Simulation summary

Task: estimate the PBEsol+D3(BJ) result for ordered Al0.5Ga0.5P (R3m) (remark: doubtful: it includes the strain energy of another functional's geometry).
Answer: energy relative to the ordered P-4m2 structure -0.087 meV atom⁻¹

Q: What does DFT-PBEsol give for ordered AlAs0.5Sb0.5 (R3m)?
A: The energy relative to the ordered P-4m2 structure is 6.677 meV atom⁻¹.